{"compound": "Zr2N", "space_group": "P42/mnm", "system": "(310) surface", "method": "r²SCAN", "E_surf [J/m^2]": 2.19}
{"compound": "ZnSn(BO3)2(10-14) surface", "space_group": "R-3, #148", "method": "r²SCAN", "E_surf [J/m^2]": 0.97}
{"compound": "Th5PSe4(101) surface", "space_group": "C2/m, #12", "method": "r²SCAN", "E_surf [J/m^2]": 0.74}
{"compound": "Ca2Fe2N3(100) surface", "space_group": "C2/m, #12", "method": "r²SCAN", "E_surf [J/m^2]": 0.94}
{"compound": "Gd3InN(100) surface", "space_group": "Pm-3m, #221", "method": "r²SCAN", "E_surf [J/m^2]": 1.13}
{"compound": "CaB4O7(010) surface", "space_group": "Pmn21, #31", "method": "r²SCAN", "E_surf [J/m^2]": 0.95}
{"compound": "ordered Tl3Mg0.125Hg0.875Br5(112) surface", "space_group": "I-4m2, #119", "method": "r²SCAN", "E_surf [J/m^2]": 0.13}
{"compound": "Sc2Mg4Co(107) surface", "space_group": "I4/mmm, #139", "method": "r²SCAN", "E_surf [J/m^2]": 1.01}
{"compound": "CoZn3(001) surface", "space_group": "I4/mmm, #139", "method": "r²SCAN", "E_surf [J/m^2]": 1.53}
{"compound": "Gd4PbSb2(103) surface", "space_group": "I-42d, #122", "method": "r2SCAN+rVV10", "E_surf [J/m^2]": 1.11}
{"compound": "BiSb3Se6(10-3) surface", "space_group": "P21/m, #11", "method": "r2SCAN+rVV10", "E_surf [J/m^2]": 0.25}
{"compound": "Ca5Bi3O(100) surface", "space_group": "I4/mcm, #140", "method": "r²SCAN", "E_surf [J/m^2]": 0.59}
{"compound": "Mg5Ag3(321) surface", "space_group": "I4/mcm, #140", "method": "r²SCAN", "E_surf [J/m^2]": 0.91}
{"compound": "AgSi29N40(010) surface", "space_group": "P1, #1", "method": "r²SCAN", "E_surf [J/m^2]": 2.11}
{"compound": "epsilon-TiO(11-21) surface", "method": "r²SCAN", "E_surf [J/m^2]": 2.09}
{"compound": "Y6Cu2Ag(21-30) surface", "space_group": "P-62m, #189", "method": "r2SCAN+rVV10", "E_surf [J/m^2]": 1.32}
{"compound": "Ag2HgSiSe3S", "space_group": "Cm", "system": "(110) surface", "method": "r2SCAN+rVV10", "E_surf [J/m^2]": 0.41}
{"compound": "cinnabar-type HgSe(11-20) surface", "space_group": "P3221, #154", "method": "r²SCAN", "E_surf [J/m^2]": 0.18}
{"compound": "Hf5Si3N", "space_group": "P63/mcm", "system": "(10-10) surface", "method": "GGA-PBEsol", "E_surf [J/m^2]": 2.29}
{"compound": "Mg3VO4(121) surface", "space_group": "P2/c, #13", "method": "r2SCAN+U", "E_surf [J/m^2]": 1.17}
{"compound": "SnC6P2H18Cl4(10-1) surface", "space_group": "P21/c, #14", "method": "r²SCAN", "E_surf [J/m^2]": 0.06}
{"compound": "WC-type NbN(10-10) surface", "space_group": "P-6m2, #187", "method": "r²SCAN", "E_surf [J/m^2]": 2.88}
{"compound": "Th5Pd2(201) surface", "space_group": "C2/c, #15", "method": "DFT-LDA", "E_surf [J/m^2]": 1.36}
{"compound": "Zr3PbC(100) surface", "space_group": "Pm-3m, #221", "method": "r2SCAN+rVV10", "E_surf [J/m^2]": 1.50}
{"compound": "TaNiP(210) surface", "space_group": "Pnma, #62", "system": "spin-restricted", "method": "r²SCAN", "E_surf [J/m^2]": 1.72}
{"compound": "V3SiC", "space_group": "Cmcm", "system": "(130) surface", "method": "r2SCAN+rVV10", "E_surf [J/m^2]": 2.29}
{"compound": "FeAs", "space_group": "P63/mmc", "system": "(10-11) surface", "method": "r²SCAN", "E_surf [J/m^2]": 0.73}
{"compound": "GdTh5(001) surface", "space_group": "Cmmm, #65", "method": "r²SCAN", "E_surf [J/m^2]": 1.12}
{"compound": "PbSn3(001) surface", "space_group": "P-4m2, #115", "method": "r²SCAN", "E_surf [J/m^2]": 0.51}
{"compound": "Bi2Mg4O9", "space_group": "P-3c1", "system": "(0001) surface", "method": "r²SCAN", "E_surf [J/m^2]": 1.27}
{"compound": "SbBr3", "space_group": "Pnma", "system": "(031) surface", "method": "r2SCAN+rVV10", "E_surf [J/m^2]": 0.17}
{"compound": "Ti3AlN(131) surface", "space_group": "Cmcm, #63", "method": "r²SCAN", "E_surf [J/m^2]": 2.34}